Computed values

PBEsol gives Hf4Fe3Co (P4/mmm, #123) a density of 13.08 g/cm³, an average nearest-neighbor distance of 2.681 Å, a unit cell dimension a of 3.103 Å, a unit cell dimension c of 12.40 Å and an average distance from the Co site to its 14 nearest neighbors of 2.864 Å.

PBEsol gives FePt5 (C2/m, #12) (+2% biaxial strain in the (100) plane, other dimensions held) a net spin moment of 0.77 μB/atom.

PET-OMAD-S (machine-learned potential) gives Ti8PdAuZn2 (I4/mmm, #139) a compression modulus of 121 GPa.

HSE06 predicts that Pt2Ti2MoWS12 (C2) has a maximum spin magnetic moment on a single atom of 1.946 Bohr magnetons.

LDA predicts that CoCuO4 (Cmmm) (on the lattice of IrCuO4) has a net spin moment of 0.39 μB/atom.

TM gives MoWIr4Ga2 (P4/mmm, #123) (remark: doubtful: it includes the strain energy of another functional's geometry) a formation energy from the elements of -0.41 eV/atom.

r2SCAN gives MgScGa6 (P4/mmm, #123) a compression modulus of 70 GPa.

MACE-MPA-0 (machine-learned potential) predicts that Rh6NiCu (C2/m, #12) has a formation energy from the elements of 0.03 eV/atom.

PBEsol gives Co4NiCu5 (Cm) a smallest first-neighbour distance of nickel of 2.439 Å and a longest center-to-vertex distance in the Ni coordination polyhedron of 2.517 Å.

PET-OMat-S (machine-learned potential) predicts that Ti2Fe2Rh2GaAl (P-4m2, #115) has a c44 of 104.6 GPa, a Poisson's ratio from the Hill-averaged bulk and shear moduli of 0.264, a polycrystalline longitudinal sound velocity of 6.427 km s⁻¹, a polycrystalline shear wave velocity of 3.641 km s⁻¹ and a ΘD (elastic) of 508.8 K.

AM05 gives RuCo3GeSi3 (R3, #146) (-2% biaxial strain in the (0001) plane) (remark: doubtful: the smearing may have much effect on the result) a net spin moment of 0.00 μB/atom.

TM gives Fe2AlB2 (Cmmm) (remark: doubtful: it includes the strain energy of another functional's geometry) a formation energy from the elements of -0.45 eV/atom.